Relaxed structures from a DFT study of the reaction Sn-O-H* + Zr(NMe2)4 → Sn-O-Zr(NMe2)3* + HNMe2 (next cycle's ligand exchange; following O-H* + SnCl4 → O-SnCl3* + HCl and then O-SnCl3* + H2O → O-SnCl2(OH)* + HCl and then O-SnCl2(OH)* + H2O → O-SnCl(OH)2* + HCl and then O-SnCl(OH)2* + H2O → O-Sn(OH)3* + HCl; the grafted Sn is bonded to one O and one OH of the surface) on α-cristobalite SiO2(101) with 4.9 single silanols per nm²

They can include metastable forms, forms that only their symmetry keeps from distorting, and reference structures, such as a clean host or a free molecule. Many lattices were held, and may come from another functional. Learned potentials proposed many of the starting structures, and made any amorphous part.

A slab (6 C, 35 H, 3 N, 67 O, 32 Si, 1 Sn and 1 Zr atoms), relaxed in r2SCAN+rVV10 with the first 40 atoms held:
145
Lattice="12.8567 0 0 -2.0524 12.6918 0 0 0 30" pbc="T T F"
H 7.08 2.814 6
H 3.353 5.987 6
H -0.375 9.16 6
H 8.755 12.333 6
H 1.73 0.184 6.474
H 10.859 3.357 6.474
H 7.132 6.53 6.474
H 3.405 9.703 6.474
O 5.86 1.102 7.332
O 2.133 4.275 7.332
O 11.262 7.448 7.332
O 7.535 10.621 7.332
Si 6.589 2.542 7.355
Si 2.862 5.715 7.355
Si -0.866 8.888 7.355
Si 8.264 12.061 7.355
Si 2.254 0.294 7.843
O 9.266 0.518 7.774
Si 11.383 3.467 7.843
O 5.539 3.691 7.774
Si 7.656 6.64 7.843
O 1.812 6.864 7.774
Si 3.929 9.813 7.843
O 10.942 10.037 7.774
O 0 2.816 7.898
O 9.129 5.989 7.898
O 5.402 9.162 7.898
O 1.675 12.335 7.898
Si 5.232 0.017 8.345
O 2.383 1.84 8.29
Si 1.505 3.19 8.345
O 11.512 5.013 8.29
Si 10.634 6.363 8.345
O 7.785 8.186 8.29
Si 6.907 9.536 8.345
O 4.058 11.358 8.29
O 7.806 2.577 8.414
O 4.078 5.75 8.414
O 0.351 8.923 8.414
O 9.48 12.096 8.414
Si 10.778 11.239 8.847
Si 9.108 1.72 8.851
O 10.409 2.676 8.867
Si 5.377 4.895 8.859
O 6.684 5.845 8.865
Si 1.648 8.063 8.852
O 2.953 9.018 8.868
O -0.773 12.191 8.867
O 5.258 0.657 9.83
O 1.551 3.827 9.824
O 10.636 7.001 9.828
O 6.949 10.16 9.832
O 8.933 1.13 10.349
O 1.424 7.479 10.342
O 10.549 10.663 10.335
O 5.179 4.352 10.368
O 0.102 2.132 11.208
O 5.544 8.426 11.222
O 1.789 11.629 11.194
Si 4.588 0.372 11.268
Si 0.886 3.551 11.261
O 9.234 5.32 11.276
Si 10.002 6.747 11.289
Si 6.312 9.847 11.276
O -0.14 4.75 11.597
O 5.264 11.043 11.618
O 3.579 1.559 11.663
O 8.985 7.944 11.664
Si 11.089 10.85 11.848
Si 9.437 1.338 11.875
Si 5.667 4.523 11.907
Si 1.935 7.65 11.868
O 3.41 7.026 12.039
O -0.303 10.191 11.988
O 10.906 0.728 12.129
O 7.142 3.896 12.096
O -1.614 12.411 12.239
O 9.517 2.894 12.274
O 2.068 9.212 12.27
Si 1.224 10.592 12.315
O 5.773 0.358 12.389
Si 12.461 1.096 12.358
O 2.034 3.546 12.397
Si 8.68 4.276 12.391
O 5.767 6.069 12.37
O 11.193 6.76 12.381
Si 4.93 7.456 12.386
O 7.456 9.906 12.415
Si -0.368 5.87 12.746
Si 5.068 12.228 12.681
O 8.385 0.518 12.813
Si 3.359 2.706 12.799
O 4.644 3.688 12.84
O 0.913 6.856 12.841
Si 8.805 9.086 12.808
O 10.064 10.096 12.838
O -0.161 1.786 13.817
O 5.132 8.252 13.773
O 1.386 11.292 13.753
O 8.821 4.911 13.876
H 0.745 1.744 14.161
O 3.013 2.06 14.239
O -0.732 5.131 14.152
H 9.715 5.083 14.199
O 4.762 11.512 14.165
H -0.424 4.222 14.262
O 8.692 8.471 14.297
H 5.182 10.644 14.303
H 4.408 8.543 14.393
H 2.986 5.148 14.514
H 7.959 7.872 14.473
H 3.671 1.513 14.714
H -0.039 9.048 14.773
H -1.177 7.699 14.909
Sn 2.687 11.192 15.21
H 1.468 5.44 15.39
O 3.484 9.435 15.448
C 2.545 5.311 15.512
H 5.092 6.096 15.481
C -0.599 8.434 15.489
O 4.843 0.424 15.636
H 5.743 0.768 15.625
H -1.34 9.087 15.981
H 2.729 4.392 16.094
N 3.112 6.472 16.159
C 4.531 6.295 16.407
N 0.285 7.797 16.44
H -0.902 6.078 16.744
Zr 2.263 8.263 16.724
O 1.54 10.538 16.745
H 4.961 7.192 16.87
H 0.663 10.894 16.913
H 4.714 5.45 17.091
C -0.428 6.89 17.316
H 11.635 7.405 17.881
H 0.256 6.436 18.041
N 2.803 8.214 18.713
H 2.748 6.127 18.909
H 3.022 10.303 18.86
C 2.976 7.015 19.504
C 3.166 9.4 19.462
H 4.22 9.371 19.787
H 4.011 6.917 19.873
H 2.318 7.014 20.388
H 2.552 9.511 20.37

A slab (6 C, 35 H, 3 N, 67 O, 32 Si, 1 Sn and 1 Zr atoms), relaxed in r2SCAN+rVV10 with the first 40 atoms held:
145
Lattice="12.8567 0 0 -2.0524 12.6918 0 0 0 30" pbc="T T F"
H 7.08 2.814 6
H 3.353 5.987 6
H -0.375 9.16 6
H 8.755 12.333 6
H 1.73 0.184 6.474
H 10.859 3.357 6.474
H 7.132 6.53 6.474
H 3.405 9.703 6.474
O 5.86 1.102 7.332
O 2.133 4.275 7.332
O 11.262 7.448 7.332
O 7.535 10.621 7.332
Si 6.589 2.542 7.355
Si 2.862 5.715 7.355
Si -0.866 8.888 7.355
Si 8.264 12.061 7.355
Si 2.254 0.294 7.843
O 9.266 0.518 7.774
Si 11.383 3.467 7.843
O 5.539 3.691 7.774
Si 7.656 6.64 7.843
O 1.812 6.864 7.774
Si 3.929 9.813 7.843
O 10.942 10.037 7.774
O 0 2.816 7.898
O 9.129 5.989 7.898
O 5.402 9.162 7.898
O 1.675 12.335 7.898
Si 5.232 0.017 8.345
O 2.383 1.84 8.29
Si 1.505 3.19 8.345
O 11.512 5.013 8.29
Si 10.634 6.363 8.345
O 7.785 8.186 8.29
Si 6.907 9.536 8.345
O 4.058 11.358 8.29
O 7.806 2.577 8.414
O 4.078 5.75 8.414
O 0.351 8.923 8.414
O 9.48 12.096 8.414
Si 10.778 11.239 8.847
Si 9.108 1.72 8.85
O 10.409 2.676 8.867
Si 5.377 4.895 8.859
O 6.684 5.845 8.865
Si 1.647 8.063 8.852
O 2.953 9.018 8.868
O -0.773 12.191 8.867
O 5.258 0.658 9.83
O 1.55 3.827 9.824
O 10.635 7.003 9.827
O 6.951 10.158 9.832
O 8.932 1.131 10.349
O 1.422 7.479 10.342
O 10.55 10.662 10.335
O 5.179 4.356 10.37
O 0.097 2.137 11.21
O 5.538 8.43 11.224
O 1.783 11.635 11.193
Si 4.586 0.375 11.268
Si 0.883 3.554 11.262
O 9.231 5.324 11.276
Si 9.999 6.751 11.287
Si 6.31 9.849 11.275
O -0.141 4.755 11.598
O 5.264 11.048 11.611
O 3.582 1.567 11.662
O 8.981 7.949 11.659
Si 11.087 10.853 11.849
Si 9.433 1.341 11.875
Si 5.665 4.53 11.91
Si 1.932 7.653 11.868
O 3.406 7.027 12.041
O -0.306 10.194 11.995
O 10.902 0.73 12.13
O 7.139 3.903 12.101
O -1.617 12.414 12.236
O 9.512 2.897 12.272
O 2.067 9.216 12.266
Si 1.222 10.597 12.316
O 5.77 0.359 12.39
Si 12.458 1.098 12.358
O 2.031 3.548 12.399
Si 8.678 4.28 12.392
O 5.765 6.076 12.373
O 11.189 6.767 12.379
Si 4.924 7.461 12.388
O 7.451 9.907 12.417
Si -0.372 5.876 12.746
Si 5.067 12.229 12.678
O 8.382 0.521 12.814
Si 3.358 2.711 12.8
O 4.639 3.697 12.844
O 0.909 6.862 12.843
Si 8.802 9.088 12.806
O 10.059 10.101 12.836
O -0.165 1.785 13.819
O 5.119 8.26 13.776
O 1.389 11.297 13.752
O 8.825 4.914 13.877
H 0.742 1.743 14.161
O 3.014 2.061 14.239
O -0.744 5.138 14.15
H 9.722 5.084 14.196
O 4.763 11.502 14.159
H -0.428 4.233 14.267
O 8.694 8.468 14.293
H 5.177 10.628 14.282
H 4.392 8.546 14.395
H 7.975 7.851 14.465
H 2.89 5.137 14.571
H 3.676 1.518 14.712
H -0.02 9.048 14.784
H -1.175 7.714 14.93
Sn 2.695 11.2 15.206
O 3.464 9.431 15.445
H 1.388 5.464 15.462
H 5.018 6.08 15.482
C -0.603 8.459 15.503
O 4.855 0.434 15.625
H 5.755 0.78 15.618
C 2.465 5.321 15.572
H -1.346 9.134 15.961
H 2.643 4.408 16.165
N 3.056 6.483 16.194
C 4.476 6.293 16.418
N 0.254 7.839 16.49
Zr 2.239 8.292 16.749
H -0.955 6.141 16.816
O 1.55 10.573 16.754
H 4.926 7.189 16.863
H 0.691 10.961 16.945
H 4.664 5.452 17.106
C -0.484 6.964 17.376
H 11.572 7.501 17.91
H 0.181 6.523 18.127
N 2.81 8.268 18.731
H 3.028 10.359 18.848
H 2.748 6.185 18.966
C 3.007 7.082 19.535
C 3.193 9.464 19.455
H 4.255 9.442 19.751
H 4.056 6.981 19.864
H 2.385 7.101 20.445
H 2.603 9.583 20.379

A slab (6 C, 35 H, 3 N, 67 O, 32 Si, 1 Sn and 1 Zr atoms), relaxed in r2SCAN+rVV10 with the first 40 atoms held:
145
Lattice="12.8567 0 0 -2.0524 12.6918 0 0 0 30" pbc="T T F"
H 7.08 2.814 6
H 3.353 5.987 6
H -0.375 9.16 6
H 8.755 12.333 6
H 1.73 0.184 6.474
H 10.859 3.357 6.474
H 7.132 6.53 6.474
H 3.405 9.703 6.474
O 5.86 1.102 7.332
O 2.133 4.275 7.332
O 11.262 7.448 7.332
O 7.535 10.621 7.332
Si 6.589 2.542 7.355
Si 2.862 5.715 7.355
Si -0.866 8.888 7.355
Si 8.264 12.061 7.355
Si 2.254 0.294 7.843
O 9.266 0.518 7.774
Si 11.383 3.467 7.843
O 5.539 3.691 7.774
Si 7.656 6.64 7.843
O 1.812 6.864 7.774
Si 3.929 9.813 7.843
O 10.942 10.037 7.774
O 0 2.816 7.898
O 9.129 5.989 7.898
O 5.402 9.162 7.898
O 1.675 12.335 7.898
Si 5.232 0.017 8.345
O 2.383 1.84 8.29
Si 1.505 3.19 8.345
O 11.512 5.013 8.29
Si 10.634 6.363 8.345
O 7.785 8.186 8.29
Si 6.907 9.536 8.345
O 4.058 11.358 8.29
O 7.806 2.577 8.414
O 4.078 5.75 8.414
O 0.351 8.923 8.414
O 9.48 12.096 8.414
Si 10.778 11.238 8.847
Si 9.108 1.72 8.851
O 10.409 2.676 8.867
Si 5.377 4.894 8.859
O 6.683 5.845 8.864
Si 1.648 8.064 8.851
O 2.954 9.018 8.867
O -0.773 12.191 8.866
O 5.255 0.66 9.83
O 1.553 3.825 9.824
O 10.636 7.001 9.828
O 6.948 10.151 9.836
O 1.425 7.48 10.338
O 10.547 10.66 10.334
O 8.935 1.133 10.35
O 5.178 4.35 10.367
O 0.097 2.142 11.216
O 5.532 8.435 11.248
O 1.777 11.641 11.19
Si 4.582 0.379 11.267
Si 0.885 3.559 11.263
O 9.221 5.324 11.266
Si 9.993 6.749 11.285
Si 6.31 9.849 11.281
O -0.137 4.765 11.589
O 5.268 11.055 11.612
O 3.575 1.569 11.664
O 8.979 7.949 11.658
Si 11.086 10.851 11.846
Si 9.435 1.345 11.877
Si 5.665 4.524 11.906
Si 1.933 7.662 11.864
O 3.402 7.028 12.043
O -0.307 10.19 11.987
O 10.903 0.733 12.135
O 7.139 3.896 12.098
O -1.617 12.414 12.229
O 9.517 2.902 12.272
O 2.074 9.226 12.254
Si 1.218 10.599 12.311
O 5.767 0.36 12.389
Si 12.461 1.098 12.361
O 2.031 3.558 12.403
Si 8.676 4.281 12.387
O 5.764 6.07 12.365
O 11.176 6.755 12.387
Si 4.92 7.452 12.402
O 7.452 9.908 12.422
Si -0.371 5.881 12.74
Si 5.066 12.235 12.677
O 8.379 0.529 12.814
Si 3.354 2.714 12.802
O 4.642 3.691 12.842
O 0.896 6.885 12.833
Si 8.803 9.086 12.808
O 10.058 10.101 12.836
O 1.378 11.298 13.749
O -0.156 1.778 13.824
O 5.116 8.217 13.807
O 8.82 4.924 13.869
H 0.751 1.732 14.164
O 3.01 2.068 14.243
O -0.71 5.141 14.15
H 9.716 5.086 14.195
O 4.76 11.51 14.159
H -0.378 4.242 14.269
O 8.698 8.462 14.294
H 5.178 10.64 14.294
H 4.392 8.513 14.421
H 3.324 5.463 14.508
H 8.001 7.818 14.458
H 3.673 1.523 14.714
H -1.115 7.723 15.015
H 1.684 5.769 15.115
H -0.211 9.244 15.11
Sn 2.683 11.212 15.202
C 2.706 5.535 15.42
O 3.459 9.444 15.457
O 4.854 0.449 15.607
H 5.753 0.794 15.559
C -0.65 8.439 15.709
H 2.712 4.532 15.881
H 5.25 6.14 15.943
N 3.203 6.54 16.334
H 11.386 8.874 16.303
N 0.348 7.807 16.545
H -0.635 5.938 16.595
C 4.539 6.21 16.785
Zr 2.304 8.342 16.841
O 1.556 10.601 16.759
H 0.765 11.059 17.056
H 4.559 5.239 17.308
C -0.187 6.675 17.277
H 4.916 6.968 17.48
H 0.609 6.164 17.831
H -0.961 6.98 18
H 4.359 9.869 18.21
N 2.889 8.484 18.802
C 3.991 9.366 19.115
H 4.845 8.822 19.553
H 1.572 7.122 19.7
H 3.701 10.153 19.83
C 2.418 7.765 19.96
H 3.204 7.125 20.393
H 2.08 8.449 20.756

A slab (6 C, 35 H, 3 N, 67 O, 32 Si, 1 Sn and 1 Zr atoms), relaxed in r2SCAN+rVV10 with the first 40 atoms held:
145
Lattice="12.8567 0 0 -2.0524 12.6918 0 0 0 30" pbc="T T F"
H 7.08 2.814 6
H 3.353 5.987 6
H -0.375 9.16 6
H 8.755 12.333 6
H 1.73 0.184 6.474
H 10.859 3.357 6.474
H 7.132 6.53 6.474
H 3.405 9.703 6.474
O 5.86 1.102 7.332
O 2.133 4.275 7.332
O 11.262 7.448 7.332
O 7.535 10.621 7.332
Si 6.589 2.542 7.355
Si 2.862 5.715 7.355
Si -0.866 8.888 7.355
Si 8.264 12.061 7.355
Si 2.254 0.294 7.843
O 9.266 0.518 7.774
Si 11.383 3.467 7.843
O 5.539 3.691 7.774
Si 7.656 6.64 7.843
O 1.812 6.864 7.774
Si 3.929 9.813 7.843
O 10.942 10.037 7.774
O 0 2.816 7.898
O 9.129 5.989 7.898
O 5.402 9.162 7.898
O 1.675 12.335 7.898
Si 5.232 0.017 8.345
O 2.383 1.84 8.29
Si 1.505 3.19 8.345
O 11.512 5.013 8.29
Si 10.634 6.363 8.345
O 7.785 8.186 8.29
Si 6.907 9.536 8.345
O 4.058 11.358 8.29
O 7.806 2.577 8.414
O 4.078 5.75 8.414
O 0.351 8.923 8.414
O 9.48 12.096 8.414
Si 1.646 8.063 8.846
Si 10.78 11.238 8.85
Si 9.106 1.718 8.858
O 10.408 2.673 8.868
Si 5.378 4.896 8.86
O 6.686 5.845 8.865
O 2.955 9.014 8.869
O -0.775 12.194 8.866
O 5.246 0.665 9.826
O 1.538 3.828 9.824
O 10.646 6.992 9.832
O 6.987 10.176 9.822
O 1.394 7.461 10.321
O 10.572 10.657 10.341
O 8.923 1.144 10.366
O 5.18 4.379 10.381
O 0.064 2.162 11.225
O 5.55 8.442 11.156
Si 6.32 9.862 11.249
O 1.718 11.69 11.201
Si 4.569 0.403 11.268
Si 0.865 3.572 11.262
O 9.238 5.305 11.275
Si 10.001 6.737 11.286
O -0.151 4.784 11.594
O 8.975 7.932 11.644
O 5.267 11.055 11.562
O 3.601 1.629 11.656
Si 1.921 7.684 11.833
Si 9.392 1.329 11.908
Si 5.64 4.577 11.925
Si 11.081 10.863 11.865
O 3.394 7.044 11.982
O 7.111 3.954 12.148
O -0.315 10.22 12.072
O 10.873 0.751 12.171
O 2.071 9.253 12.168
O -1.65 12.431 12.236
O 9.448 2.884 12.331
Si 4.903 7.507 12.323
Si 1.23 10.626 12.339
O 5.762 0.354 12.372
Si 12.433 1.117 12.373
O 2.008 3.583 12.4
Si 8.66 4.292 12.408
O 5.751 6.129 12.381
O 11.173 6.765 12.402
O 7.439 9.888 12.415
Si -0.36 5.904 12.745
Si 5.029 12.192 12.674
O 8.352 0.477 12.837
Si 3.341 2.753 12.804
O 0.905 6.911 12.835
Si 8.795 9.069 12.792
O 10.03 10.11 12.834
O 4.599 3.773 12.863
O 5.006 8.382 13.685
O -0.16 1.797 13.834
O 1.473 11.288 13.773
O 8.849 4.98 13.875
H 5.015 10.39 13.989
H 0.761 1.764 14.142
O 4.706 11.32 14.079
O 2.988 2.097 14.235
H 9.762 5.076 14.18
O -0.667 5.176 14.173
H 4.174 8.539 14.243
H -0.357 4.267 14.269
H 8.317 7.514 14.31
O 8.683 8.404 14.264
H 3.646 1.495 14.665
O 3.072 9.125 15.13
Sn 2.736 11.189 15.291
O 4.821 0.499 15.368
H 5.298 0.856 16.122
H 5.554 7.866 16.128
H 0.414 10.43 16.209
H 0.072 6.693 16.28
H 5.537 9.994 16.291
O 1.268 10.585 16.627
H 5.606 6.215 16.744
H 5.725 11.654 16.877
C 5.459 7.267 17.036
Zr 2.684 8.736 17.011
C 5.257 10.683 17.089
H -1.028 7.744 17.194
N 3.799 10.8 17.194
C -0.132 7.106 17.271
N 4.158 7.444 17.661
H 6.284 7.535 17.716
N 1.012 7.836 17.761
H -0.387 6.265 17.935
H 5.678 10.297 18.026
H 6.003 0.017 18.133
C 3.464 11.731 18.274
H 2.384 11.88 18.325
H 4.111 5.472 18.424
C 4.002 6.514 18.765
C 0.82 8.445 19.053
H -0.05 9.119 19.087
H 3.013 6.612 19.22
H 3.818 11.343 19.239
H 1.698 9.071 19.327
H 4.762 6.68 19.544
H 0.722 7.707 19.866

A slab (6 C, 35 H, 3 N, 67 O, 32 Si, 1 Sn and 1 Zr atoms), relaxed in r2SCAN+rVV10 with the first 40 atoms held:
145
Lattice="12.8567 0 0 -2.0524 12.6918 0 0 0 30" pbc="T T F"
H 7.08 2.814 6
H 3.353 5.987 6
H -0.375 9.16 6
H 8.755 12.333 6
H 1.73 0.184 6.474
H 10.859 3.357 6.474
H 7.132 6.53 6.474
H 3.405 9.703 6.474
O 5.86 1.102 7.332
O 2.133 4.275 7.332
O 11.262 7.448 7.332
O 7.535 10.621 7.332
Si 6.589 2.542 7.355
Si 2.862 5.715 7.355
Si -0.866 8.888 7.355
Si 8.264 12.061 7.355
Si 2.254 0.294 7.843
O 9.266 0.518 7.774
Si 11.383 3.467 7.843
O 5.539 3.691 7.774
Si 7.656 6.64 7.843
O 1.812 6.864 7.774
Si 3.929 9.813 7.843
O 10.942 10.037 7.774
O 0 2.816 7.898
O 9.129 5.989 7.898
O 5.402 9.162 7.898
O 1.675 12.335 7.898
Si 5.232 0.017 8.345
O 2.383 1.84 8.29
Si 1.505 3.19 8.345
O 11.512 5.013 8.29
Si 10.634 6.363 8.345
O 7.785 8.186 8.29
Si 6.907 9.536 8.345
O 4.058 11.358 8.29
O 7.806 2.577 8.414
O 4.078 5.75 8.414
O 0.351 8.923 8.414
O 9.48 12.096 8.414
Si 9.113 1.723 8.846
Si 1.642 8.065 8.842
Si 10.776 11.237 8.848
O 10.41 2.682 8.865
Si 5.378 4.894 8.861
O 6.681 5.85 8.867
O 2.956 9.009 8.872
O -0.771 12.186 8.869
O 5.243 0.615 9.845
O 1.584 3.839 9.818
O 10.708 7.015 9.814
O 6.897 10.125 9.86
O 8.97 1.155 10.35
O 1.358 7.462 10.311
O 10.508 10.666 10.332
O 5.206 4.354 10.38
O 0.287 2.026 11.179
O 9.244 5.313 11.159
Si 10.054 6.712 11.246
Si 4.69 0.329 11.338
Si 0.972 3.49 11.262
O 5.549 8.483 11.414
Si 6.359 9.895 11.368
O 1.954 11.559 11.39
O -0.137 4.609 11.626
O 9.036 7.899 11.615
O 3.624 1.483 11.725
Si 9.539 1.391 11.849
O 3.412 6.934 11.838
Si 1.925 7.578 11.811
O -0.241 10.122 11.785
Si -1.708 10.781 11.814
O 5.376 11.099 11.809
Si 5.705 4.48 11.918
O 11.007 0.763 12.059
O 7.203 3.907 12.099
O 9.641 2.958 12.228
Si 12.569 1.04 12.337
Si 8.748 4.297 12.322
O 2.073 9.101 12.317
O -1.563 12.322 12.28
O 5.92 0.454 12.38
O 2.128 3.542 12.388
O 5.768 6.03 12.422
O 11.216 6.656 12.371
Si 4.874 7.364 12.363
O 7.58 9.89 12.428
Si 1.224 10.496 12.387
Si -0.343 5.766 12.737
O 8.521 0.648 12.841
Si 3.414 2.653 12.829
O 0.951 6.737 12.799
Si 8.891 9.011 12.785
O 10.178 9.988 12.84
Si 5.202 12.349 12.84
O 4.713 3.626 12.86
O -0.065 1.761 13.787
O 8.949 5.022 13.776
H 4.14 8.853 13.808
O 4.712 8.02 13.873
O 1.078 11.067 13.864
H 0.843 1.719 14.132
H 9.855 5.005 14.118
O -0.671 5.074 14.178
H 8.643 7.307 14.188
O 8.718 8.27 14.219
O 3.032 2.061 14.282
H -0.407 4.147 14.263
O 5.053 11.886 14.379
H 4.478 11.076 14.503
H 3.594 1.391 14.744
O 3.501 9.91 14.813
H 1.786 7.239 15.081
H 5.451 0.282 15.351
H 2.046 5.558 15.555
O 4.541 0.213 15.682
Sn 1.982 10.973 15.653
C 1.956 6.583 15.941
H -0.417 10.602 15.9
H 6.38 10.563 15.895
Zr 4.262 8.577 16.148
H 7.847 9.593 16.053
H 1.06 6.628 16.577
C 6.926 9.891 16.568
O 0.286 10.534 16.558
N 3.148 6.981 16.669
N 6.129 8.719 16.91
H 7.799 7.456 17.124
H 4.649 11.596 17.07
N 3.115 10.158 17.394
H 7.194 10.465 17.467
H 3.545 5.123 17.604
C 6.893 7.75 17.671
C 3.376 6.18 17.854
H 6.31 6.844 17.859
C 4.041 11.197 17.887
H 1.591 8.919 18.168
H 3.496 12.036 18.337
H 4.249 6.54 18.409
H 2.513 6.23 18.535
C 2.315 9.654 18.519
H 7.21 8.161 18.641
H 4.718 10.774 18.641
H 1.764 10.465 19.01
H 2.97 9.186 19.268
